V_O in amorphous In-Sn-O (In:Sn = 1:1 at. ratio), site average
functional: HSE06 hybrid DFT
remark: a learned potential made the glass; not checked against measurements; the RPA puts such levels lower in energy; some of its traps are shallow in r2SCAN, and may ionise in a larger cell
transition level below conduction band (+2/0): -0.40 eV
transition level below conduction band (+2/0, after any downhill hop at each charge): -0.52 eV
transition level below conduction band (+2/0, with both charges kept at one site): -0.15 eV

a-InGaZnO4 (cooled at 270 K/ps) with interstitial O, at a site where it rests at charge 0 as a peroxide ion, with O bonded to Zn at 2.01 Å, Zn at 2.05 Å, In at 2.34 Å, and O bonded to Zn at 2.06 Å, Ga at 2.14 Å
functional: r2SCAN meta-GGA
remark: a learned potential made the glass; not checked against measurements, and a related check on crystals missed; a single hole may be bound too weakly; one site in one model; a lower form of another sort isn't counted
transition level below conduction band (-1/-2): 1.20 eV
transition level above valence band (-1/-2): 0.09 eV

molecular O2 at an interstitial site in a-Ga-Zn-O (Ga:Zn atomic ratio 5:1), at the edge of a void, where it stays an S = 1 O2 molecule at net charge 0, neither O attached to a metal atom
functional: HSE06 (relaxed in HSE06)
remark: a learned potential made the glass; not checked against measurements, and a related check on crystals missed; one site in one model
transition level below conduction band (0/-2): 0.93 eV
transition level below conduction band (0/-1): 0.93 eV
transition level below conduction band (-1/-2): 0.92 eV

interstitial O in amorphous In-Ga-O with an In/Ga atomic ratio of 1/5, at the position where it settles into a peroxide moiety at charge 0, one O bridging Ga atoms at 1.97 and 2.01 Å, the other bridging Ga atoms at 1.92 and 2.02 Å
functional: HSE06 (relaxed in HSE06)
remark: a learned potential made the glass; not checked against measurements, and a related check on crystals missed; the RPA puts such levels lower in energy; one site in one model; includes a lasting rearrangement of the glass
transition level below conduction band (0/-2): 1.47 eV